Calculated properties

Task: estimate the DD-PBE0 on HSE06 geometries result for a Na–N defect pair (Na<sub>Zn</sub>–N<sub>O</sub>) in zincite (zinc oxide) (charge -1, spin 1/2, about C3v symmetry, nucleus: O with 4 Zn at 1.96 to 1.99 Å, 3.29 Å from the atom with the most spin, mean of 6 alike).
Answer: ¹⁷O Fermi contact term 1.80 MHz, ¹⁷O anisotropic HFCC A<sub>aniso</sub> (A∥ = A<sub>iso</sub> + 2A_aniso) -0.20 MHz, nuclear quadrupole coupling constant of ¹⁷O -0.36 MHz and ∫(ρ↑ − ρ↓) dV over the atom's Voronoi cell -0.001 electrons

Q: What does DD-r2SCAN give for a vacancy–Zr defect pair (Vac<sub>Ga</sub>–Zr<sub>Ga</sub>) in beta-gallium oxide (4-fold O-coordinated Ga site (mean distance 1.84 Å) and 4-fold O-coordinated Ga site (mean distance 1.84 Å), total magnetic moment 2 μB for q = +2 and 1 μB for q = +1) (remark: the same atoms are lower as another defect; one charge is never the lowest (negative U); the pair isn't bound at some charges; the carrier changes its orbital on the way; one vibration describes it poorly; such barriers missed their lab check, and real ones can be far lower)?
A: The Marcus electron-capture barrier, q = +2 is 0.24 eV.

Task: estimate the DFT-r2SCAN result for nickel interstitial at the 90-degree Si-core basal-plane Shockley partial in silicon carbide [P6<sub>3</sub>mc] (4H polytype, Burgers vector 1/3⟨1-100⟩, line along ⟨11-20⟩, glide plane (0001), core structure: glide set, with the single-period reconstruction, one defect per 12.3 Å of line).
Answer: nearest-neighbour distance of Ni in the bulk, charge state 0 1.98 Å, Löwdin charge of Ni in the bulk, charge state 0 0.68 e and bulk defect relaxation volume (q = 0) 8.6 Å3

Q: What does DFT-HSE06 give for a vacancy–Ti defect pair (Vac<sub>O</sub>–Ti<sub>Zr</sub>) in monoclinic zirconia [P2<sub>1</sub>/c] (charge +1, spin 1/2, on the O site with 3 Zr at a mean 2.09 Å, about C1 symmetry, nucleus: O with 1 Ti at 2.02 Å and 3 Zr at 2.15 to 2.27 Å, 2.02 Å from the atom with the most spin)?
A: The ¹⁷O principal hyperfine coupling constant (smallest in magnitude) is 2.61 MHz, the ¹⁷O HFC principal value A<sub>ii</sub> (second largest in magnitude) is 3.05 MHz, the oxygen-17 hyperfine interaction tensor eigenvalue farthest from zero is -6.31 MHz and the core spin-polarisation contribution to A<sub>iso</sub>(¹⁷O) is 0.84 MHz.

Task: estimate the r2SCAN+rVV10 result for the reaction Sc(CF3COO)3* + 3 H* (on O) → Sc vacancy holding 3 H + Sc(CF3COO)3(g) at a top Sc atom (originally bonded to 5 O) on bare bixbyite Sc2O3(111) (1.67 nm² cell) (remark: not checked against measurements; a state may be metastable).
Answer: desorption energy of the etching product 6.03 eV

Task: estimate the PBEsol + harmonic transition-state theory on rescaled RPBE geometries and vibrations result for He migration by the interstitial mechanism in Co [P63/mmc] (ferromagnetic, in the fastest direction, along [001], under 1 bar of He, as if the solution stayed dilute and no compound formed) (remark: not checked against measurements; rough, as the barrier is comparable to kT).
Answer: log₁₀ of the permeability Φ (atoms m⁻¹ s⁻¹) at 100 °C -47.3, log₁₀ of the permeability Φ (atoms m⁻¹ s⁻¹) at 400 °C -19.0 and log₁₀ of the permeability Φ (atoms m⁻¹ s⁻¹) at 800 °C -5.8

Q: What does DFT-r2SCAN give for an O atom (bonded to 2 Ga and 2 Zn; 2.76 Å from the defect) at interstitial H (charge -1; as a hydroxyl; nearest metals Ga at 2.4 Å, Zn at 2.7 Å, Ga at 2.8 Å, Ga at 3.0 Å and Ga at 3.0 Å) in amorphous ternary oxide containing gallium and zinc in a mole ratio of 2 to 1 (remark: such values missed their lab check; a learned potential made the glass; metals trap two of the electrons)?
A: The ¹⁷O NMR quadrupolar coupling parameter C_Q is -3.17 MHz and the electric field gradient asymmetry parameter is 0.80.

Q: What does DFT (LDA) give for orthorhombic antipolar HfO<sub>2</sub> (space group No. 61, Pbca) containing aluminum on 3.12% and vanadium on 3.12% of its cation sites (fully relaxed, single Hf<sub>30</sub>AlVO<sub>64</sub> SQS) (remark: not checked against measurements)?
A: The energy referenced to the polar Pca21 structure is -15.3 meV per formula unit.

Q: What does r2SCAN+rVV10 give for a wurtzite Al<sub>0.75</sub>Y<sub>0.25</sub>N(0001) capacitor with Zr(0001) electrodes under short-circuit boundary conditions (thickness: 8 cation planes, alloy ordering: zigzag chains of the minority cation, electrodes: hcp Zr strained to the film, domain state: single) (remark: the same calculation in HSE06 missed its lab check; an interface reacted; a band edge is near the Fermi level in r2SCAN+rVV10, so carriers may spill into the film)?
A: The Φ<sub>n</sub> (P pointing away from the interface) is 0.22 eV, the electron barrier height for polarization directed toward the interface is 1.45 eV, the Schottky barrier for holes Φ<sub>Bp</sub> (P away from the contact) is 3.06 eV and the p-type Schottky barrier with polarisation pointing towards the interface is 1.83 eV.

Task: estimate the r2SCAN with half a core hole result for an O atom (neighbours Ga at 1.81 Å (which has 4 O), Ga at 1.94 Å (6 O), Ga at 1.98 Å (5 O)) in a-InGaZnO (In:Ga:Zn = 1:4:1) (quenched structure 1, no defects, broadening of 1 eV, energy axis shifted so the ZnO peak matches experiment) (remark: such values missed their lab check; a learned potential made the glass).
Answer: O K-edge absorption onset at a cross section of 0.25 Mb 532.57 eV, centroid energy of the O K-edge absorption spectrum between 528 and 548 eV 539.34 eV, 1st peak energy in O K-XANES (of 2 peaks) 534.8 eV and photon energy of O K-edge absorption peak 2 of 2 539.1 eV

Q: What does DFT-HSE06 give for Sc on Hf's site next to Ta on Hf's site in monoclinic HfO2 [P21/c] (charge -1, spin 1/2, about C1 symmetry, nucleus: Hf with 7 O at 2.05 to 2.25 Å, 3.44 Å from the atom with the most spin)?
A: The ∫(ρ↑ − ρ↓) dV over the atom's Voronoi cell is 0.008 electrons and the d-orbital spin population in the atom's PAW sphere is 0.007 electrons.

Task: estimate the DFT-r2SCAN result for a Zn atom (with a share of the trapped electrons; neighbours O at 1.99, 2.05 and 2.05 Å; nearest metal Zn at 2.51 Å; 4.37 Å from the defect) at interstitial H (charge -1; as a hydroxyl; nearest metals Zn at 2.5 Å, Ga at 2.5 Å, Zn at 2.5 Å, Ga at 2.7 Å and Zn at 3.0 Å) in a-InGaZnO (In:Ga:Zn = 1:3:6) (remark: such values missed their lab check; a learned potential made the glass; metals trap two of the electrons, and in HSE06 such forms are almost never as stable as charge +1; includes a lasting rearrangement of the glass).
Answer: ⁶⁷Zn NQCC (C_Q) 6.9 MHz and electric field gradient asymmetry parameter 0.42